When wolframite-type ScTaO4 (P2/c) is calculated with HSE06, the Sc–neighbour distance averaged over the 8 closest atoms is 2.396 Å.